Computed values

[SevenNet-l3i5 (machine-learned potential)] rhombohedral strontium ruthenium oxide (Sr4RuO6) (No. 167): shear modulus (VRH average) = 42.35 GPa, E_VRH = 110.2 GPa, C11 = 134.9 GPa, C12 = 64.42 GPa, C13 = 59.90 GPa, C33 = 201.6 GPa